crystal & case & theory & remark & harmonic O-H stretch wavenumber [cm-1] & O-H bond length [Å] & Bader charge of H [e] \\
\hline
interstitial H in amorphous InGaZnO4 (cooled at 270 K/ps) & charge +1, as a hydroxyl whose O is bonded to In at 2.15 Å, In at 2.18 Å, In at 2.43 Å, with the next O 1.89 Å from H & r2SCAN & a learned potential made the glass; this method's wavenumbers just missed their lab check & 3494 & 0.978 & 0.61 \\